DFT results

crystal, case, functional, remark, initial-state O 1s binding energy relative to the average for oxygen in the defect-free film [eV], initial-state oxygen 1s core-electron binding energy minus that of the same atom without the defect [eV]
amorphous In-Ga-Zn oxide (In:Ga:Zn = 5:1:6), "O atom (bonded to 2 In and 2 Zn; 3.49 Å from the defect) at an O vacancy (charge +2; the missing O was bonded to 1 In, 1 Ga and 2 Zn; nearest metals Zn at 1.9 Å, Zn at 2.2 Å, Ga at 2.4 Å, In at 2.6 Å and Zn at 3.1 Å)", r²SCAN, "not checked against measurements; a learned potential made the glass; without the cell's charged background, about 0.2 eV higher per unit of positive charge; with the core hole its sign may differ", -0.34, -0.10
am-In2O3, "O atom (bonded to 4 In; 1.73 Å from the defect) at an O vacancy (charge +2; the missing O was bonded to 4 In; nearest metals In at 2.1 Å, In at 2.3 Å, In at 2.6 Å, In at 2.7 Å and In at 3.3 Å)", r²SCAN, "not checked against measurements; a learned potential made the glass; without the cell's charged background, about 0.2 eV higher per unit of positive charge; with the core hole its sign may differ", 0.12, 0.42
amorphous Ga-Zn oxide (Ga:Zn = 1:2), "O atom (neighbours Ga at 1.81 Å (which has 4 O), Zn at 1.93 Å (4 O), Ga at 2.21 Å (5 O); 2.85 Å from the defect) at interstitial H (charge -1; as H on metal; nearest metals Zn at 1.6 Å, Zn at 1.7 Å, Ga at 2.7 Å, Zn at 3.0 Å and Ga at 3.5 Å)", r²SCAN, "not checked against measurements; a learned potential made the glass; usually not the lowest form at this charge; includes a lasting rearrangement of the glass; without the cell's charged background, about 0.2 eV higher per unit of positive charge; with the core hole its sign may differ", -0.73, -1.12
amorphous InGaO_x (In/Ga = 2/1), "O atom (bonded to 2 In and 1 Ga; 2.89 Å from the defect) at an O vacancy holding two H (charge 0; as two H on metals; the missing O was bonded to 1 In and 2 Ga; nearest metals Ga at 1.9 Å, Ga at 2.0 Å, In at 2.5 Å, In at 3.1 Å and In at 3.3 Å)", r²SCAN, not checked against measurements; a learned potential made the glass; with the core hole its sign may differ, 0.20, 0.00
amorphous GaZnO_x (Ga/Zn = 1/5), "O atom (of a hydroxyl; neighbours Zn at 1.95 Å (which has 4 O), Zn at 2.00 Å (4 O); H at 0.983 Å; 0.98 Å from the defect) at interstitial H (charge +1; as a hydroxyl; nearest metals Zn at 2.4 Å, Zn at 2.6 Å, Zn at 3.1 Å, Ga at 3.1 Å and Zn at 3.1 Å)", r²SCAN, "not checked against measurements; a learned potential made the glass; without the cell's charged background, about 0.2 eV higher per unit of positive charge; with the core hole its sign may differ", 0.60, 1.01
amorphous indium gallium zinc oxide with an atomic ratio of In:Ga:Zn = 2:3:1, "O atom (bonded to 2 In, 1 Ga and 1 Zn; 3.61 Å from the defect) at interstitial H (charge -1; as a hydroxyl; nearest metals Zn at 2.4 Å, Ga at 2.6 Å, In at 2.7 Å, In at 2.8 Å and Ga at 3.0 Å)", r²SCAN, "not checked against measurements; a learned potential made the glass; it may ionize in a larger cell; metals trap two of the electrons, and in HSE06 such forms are almost never as stable as charge +1; without the cell's charged background, about 0.2 eV higher per unit of positive charge; with the core hole its sign may differ", 0.58, 0.02
amorphous indium gallium zinc oxide with an atomic ratio of In:Ga:Zn = 2:1:3, "O atom (bonded to 1 In, 1 Ga and 1 Zn; 2.66 Å from the defect) at interstitial H (charge -1; as H on metal; nearest metals Zn at 1.7 Å, Zn at 1.8 Å, Zn at 1.9 Å, Ga at 3.5 Å and In at 3.5 Å)", r²SCAN, "not checked against measurements; a learned potential made the glass; usually not the lowest form at this charge; includes a lasting rearrangement of the glass; without the cell's charged background, about 0.2 eV higher per unit of positive charge; with the core hole its sign may differ", -0.06, -0.01
amorphous InZnO_x (In/Zn = 5/1), "O atom (bonded to 3 In and 1 Zn; 3.70 Å from the defect) at interstitial H (charge +1; as a hydroxyl; nearest metals In at 2.6 Å, In at 2.6 Å, In at 2.6 Å, In at 2.8 Å and In at 3.4 Å)", r²SCAN, "not checked against measurements; a learned potential made the glass; without the cell's charged background, about 0.2 eV higher per unit of positive charge; with the core hole its sign may differ", 0.01, -0.07
amorphous Ga-Zn oxide (Ga:Zn = 1:1), "O atom (bonded to 1 Ga and 2 Zn; 2.75 Å from the defect) at an O vacancy (charge +2; the missing O was bonded to 4 Zn; nearest metals Zn at 2.3 Å, Zn at 2.5 Å, Zn at 2.7 Å, Zn at 2.7 Å and Ga at 3.3 Å)", r²SCAN, "not checked against measurements; a learned potential made the glass; without the cell's charged background, about 0.2 eV higher per unit of positive charge; with the core hole its sign may differ", 0.19, 0.52
amorphous indium gallium zinc oxide with an atomic ratio of In:Ga:Zn = 1:4:1, "O atom (of a hydroxyl; neighbours Ga at 1.85 Å (which has 4 O), Ga at 1.87 Å (5 O); H at 1.062 Å; 1.06 Å from the defect) at interstitial H (charge -1; as a hydroxyl; nearest metals Ga at 2.3 Å, Ga at 2.5 Å, Ga at 2.5 Å, Ga at 2.9 Å and In at 3.3 Å)", r²SCAN, "not checked against measurements; a learned potential made the glass; metals trap two of the electrons, and in HSE06 such forms are almost never as stable as charge +1; includes a lasting rearrangement of the glass; without the cell's charged background, about 0.2 eV higher per unit of positive charge; with the core hole its sign may differ", 0.57, 0.56
amorphous indium gallium zinc oxide with an atomic ratio of In:Ga:Zn = 3:2:1, "O atom (bonded to 1 In and 2 Ga; 3.54 Å from the defect) at interstitial H (charge -1; as a hydroxyl; nearest metals Ga at 2.3 Å, Zn at 2.6 Å, In at 2.7 Å, Ga at 2.7 Å and Ga at 3.0 Å)", r²SCAN, "not checked against measurements; a learned potential made the glass; it may ionize in a larger cell; metals trap two of the electrons, and in HSE06 such forms are almost never as stable as charge +1; without the cell's charged background, about 0.2 eV higher per unit of positive charge; with the core hole its sign may differ", 0.21, 0.33
amorphous In-Ga-Zn oxide (In:Ga:Zn = 1:3:2), "O atom (bonded to 1 In, 1 Ga and 2 Zn; 3.05 Å from the defect) at an O vacancy (charge +2; the missing O was bonded to 1 In, 1 Ga and 2 Zn; nearest metals Ga at 2.0 Å, Zn at 2.1 Å, Zn at 2.5 Å, In at 2.7 Å and Ga at 3.5 Å)", r²SCAN, "not checked against measurements; a learned potential made the glass; includes a lasting rearrangement of the glass; without the cell's charged background, about 0.2 eV higher per unit of positive charge; with the core hole its sign may differ", 0.77, 0.07